Computed values

Cl at the fcc Rh Σ9 (221)[1-10] symmetric tilt GB, substituting for Rh 1.1 Å from the boundary plane, one solute atom per 0.87 nm² by DFT (r2SCAN) (remark: this method missed its lab check) -> segregation energy relative to a substitutional site in bulk Rh (negative = favorable segregation) -0.99 eV
InAl7N8 (space group Cm), In-site C (C_In), an ordered alloy by r2SCAN with HSE06 band edges (remark: this method missed its lab check) -> highest stable charge state 1 e, lowest stable charge state -1 e
Ge-doped tetragonal ZrO2 (P42/nmc) with 6.25% of the cation sites substituted, clamped to the polar phase's (001) plane at -2% biaxial strain, in its own lowest orientation, one quasi-random Zr30Ge2O64 cell by DFT (r2SCAN) (remark: not checked against measurements) -> mean optical dielectric constant 5.02
A-type lanthana, interstitial O (O_i), charge -2, atom: O with 6 La at 2.58 to 2.60 Å and 8 O at 2.65 to 3.07 Å, part of the defect by HSE06 ΔSCF on r2SCAN geometries (remark: such values missed their lab check) -> O 1s XPS chemical shift vs. the mean of all oxygen sites in the defect-free crystal -1.30 eV
dissociative electron attachment to gas-phase ZnF(NH2) producing ZnF⁻ and NH2 by PBE0-D3(BJ)//ωB97X-D3(BJ) (remark: not checked against measurements) -> thermodynamic energy threshold E_thr at 0 K 1.51 eV
vacuum-separated HfO2 (011) slab containing 8 cation planes and constructed from the antipolar orthorhombic structure (space group Pbca), indexed on a 10.0 × 5.2 × 5.0 Å cell, with 3 H2O taken up on each face per 72 Å² cell by r2SCAN+rVV10 (remark: not checked against measurements; sensitive to the arrangement of H; the k-mesh can miss a band edge) -> electron affinity from the bulk CBM, averaged over both surfaces 2.08 eV
Nb_W in free-standing monolayer 2H-WS2 under 2% biaxial compressive strain by r2SCAN+rVV10 (remark: depends on the cell's size; a carrier spreads over the cell; not checked against measurements) -> neutral-defect formation energy versus bcc Nb and bcc W -0.44 eV
beta-silicon nitride, Si-site Au (Au_Si), charge -2, spin 1/2, about C1 symmetry, nucleus: N with 2 Si at 1.66 to 1.67 Å and 1 Au at 2.09 Å, 2.09 Å from the atom with the most spin by hybrid DFT (HSE06) -> smallest-magnitude principal value of the ¹⁴N hyperfine tensor 39.4 MHz, ¹⁴N HFC principal value Aii (second largest in magnitude) 40.0 MHz, A(¹⁴N) principal value (largest in magnitude) 78.6 MHz, part of the ¹⁴N hyperfine constant a_iso due to core-electron spin polarization -12.4 MHz